r2SCAN+rVV10 predicts that atomic Cl adsorbed on GaN(0001), with three Cl for every four top Ga atoms (coverage of 0.95 nm⁻²) (remark: the slab has an unscreened polarization field; at best metastable, as a reacted form is lower in r2SCAN+rVV10) has a shortest bond from adsorbate Cl to surface Ga of 2.25 Å.
r2SCAN+rVV10 predicts that ZrCl4 adsorbed on hydroxylated β-Ga2O3(010), with 5.8 terminal OH and 5.8 bridging OH per nm² (coverage 0.73 per nm², intact) (remark: partly dissociated, with a bond stretched by over 18%; at best metastable, as a reacted form is lower in r2SCAN+rVV10) has a shortest bond from adsorbate Cl to surface Ga of 2.51 Å, a shortest bond from adsorbate Zr to surface O of 2.12 Å, a shortest hydrogen bond (O-H···Cl, from the surface's H to the acceptor) of 2.19 Å and a largest change in Zr-Cl bond length on adsorption of 0.474 Å.